Calculated properties

gas-phase insertion TaH3Cp2 + SiHCl → TaH2(SiH2Cl)Cp2 by ωB97X-D3(BJ) -> product Ta-H distance for the bond that was broken 3.44 angstrom, Mayer bond order (MBO) of the cleaved Ta–H bond in the product 0.00, r(Ta–Si) for the bond formed in the product 2.52 angstrom, Mayer bond order of the product's new tantalum–silicon bond 0.95, r(Si–H) for the bond formed in the product 1.49 angstrom, Mayer bond order of the product's new silicon–hydrogen bond 0.95